When CO2 (space group Pa-3) (at a pressure of 4 GPa) is calculated with HSE06+D3, the calculated band gap is 8.95 eV.
When Hf2ZrPbO8 (space group P-42m) is calculated with hybrid DFT (HSE06), the calculated band gap is 3.82 eV.
We ran DFT (r2SCAN) on Co5Ga4Al (space group P4/mmm) (+1.5% uniaxial strain along [110]) and found that its calculated band gap is 0.00 eV.
We ran hybrid DFT (HSE06) on MgZr2Pt4Zn (space group R-3m) (R-3m order with 100% unlike pairs) and found that its calculated band gap is 0.00 eV.
When La4N2O3 (space group C2/m) (+2.4% isotropic strain within the (001) plane) is calculated with BEEF-vdW, the calculated band gap is 1.91 eV.
We ran PBEsol+D3(BJ) on CaC4O4 (space group I4_1/amd) and found that its calculated band gap is 3.92 eV.
We ran DFT (PBEsol) on Lu3O (space group P6_322) and found that its calculated band gap is 0.00 eV.
We ran HSE12s+SOC on HfNb3C2P2 (space group P3m1) and found that its calculated band gap is 0.00 eV.
We ran hybrid DFT (HSE06) on Sc3Y2Ga2N7 (space group R3m) and found that its calculated band gap is 1.38 eV.
When Ti2Ga (space group Cmcm) is calculated with DFT (PBEsol), the calculated band gap is 0.00 eV.
We ran optPBE-vdW on ZrPtSi (space group Pnma) (+2.4% uniaxial deformation along [100]) and found that its calculated band gap is 0.00 eV.
When Ba2NiAg3Si2 (space group P3m1) (at a pressure of 6 GPa) is calculated with PBEsol+DMFT, the calculated band gap is 0.00 eV.
We ran rSCAN on MoRu2Ni (space group P4/mmm) and found that its calculated band gap is 0.00 eV.
We ran hybrid DFT (HSE06) on V2CoIrSi2 (space group P-4m2) and found that its calculated band gap is 1.23 eV.
When Al4B2N4AsP (space group Cm) is calculated with hybrid DFT (HSE06), the calculated band gap is 1.37 eV.
When KNaMnCl6 (space group P312) is calculated with hybrid DFT (HSE06), the calculated band gap is 2.43 eV.
We ran hybrid DFT (HSE06) on TaW7 (space group C2/m) (-1.6% uniaxial deformation along [100]) and found that its calculated band gap is 0.00 eV.
We ran hybrid DFT (HSE06) on AuAlSe2 (space group R-3m) and found that its calculated band gap is 1.95 eV.
We ran DFT (r2SCAN) on Ta2Co (space group I4/mcm) (-3% uniaxial strain along [110]) and found that its calculated band gap is 0.00 eV. In the lab, unstrained Ta2Co (C16, I4/mcm) shows a band gap of 0 eV (a metal, no gap).
When CaZnAsI (space group R-3m) is calculated with r2SCAN+D4, the calculated band gap is 1.06 eV.
We ran WC on Cu2HgGeSeTe3 (space group Cm) and found that its calculated band gap is 0.00 eV.
We ran hybrid DFT (HSE06) on Ga2Al2BAs5 (space group R3m) (uniaxial strain ∥ [0001]: -3.6%, transverse dimensions constant) and found that its calculated band gap is 0.94 eV.
We ran hybrid DFT (HSE06) on MnFeCo3PtNi2 (space group P2/m) (+3.6% isotropic strain within the (001) plane) and found that its calculated band gap is 0.00 eV.
When tetragonal KNbO3 (+1.8% shear deformation between [110] and [001]) is calculated with LDA (VWN), the calculated band gap is 1.93 eV.